Calculated properties

formula	space group	system	theory	remark	result
CuY2PSe2	I-4m2	-	SevenNet-0 (machine-learned potential)	without LO-TO splitting	highest zone-center phonon frequency 272 cm⁻¹
La₂S₂HF	P6̄m2	using the La₂Se₂HF cell parameters	DD-r2SCANH	-	theoretical band gap 3.59 eV
CrSc₃N	Pm3̄m	-	MS2	not the ground state	volume 17.8 Å³ per atom
ZrV2N	Cmmm	-	HSE03	-	density of states within about 0.2 eV of the Fermi level 0.682 states/eV per atom; mean Fermi velocity 3.651 10⁵ m/s
ordered WSe₁.₂₅S₀.₇₅	Cm	-	r2SCAN+D3(BJ)	-	formation energy -0.75 eV per atom
SnSiGeO₆	P1	(010)-plane biaxial strain: +2.4%	WC	-	theoretical smallest direct gap 3.058 eV
Mg₄RbPAs₂	P4/mmm	-	OFR2	-	theoretical smallest direct gap 1.457 eV
SnCuO₂	C2/m	(010) plane strained biaxially by -4.5%, remaining dimensions unchanged	HSE06+D3(BJ)	-	net magnetic moment 0.00 μB per atom
HNiOCl	Cm	UUD spin structure	r²SCAN	-	net magnetic moment 0.17 μB per atom
HgPb₅Se₆	C2/m	(001)-plane biaxial strain: +0.75%	GFN1-xTB (tight binding)	-	volume 25.6 Å³ per atom
CdSn₄Te₅	P6̄m2	-	GGA-PBEsol	-	volume 37.7 Å³ per atom
C5H4N2O3Te2	P-1	-	r2SCAN+D3(BJ)	doubtful	mean electron effective mass 2.17 electron masses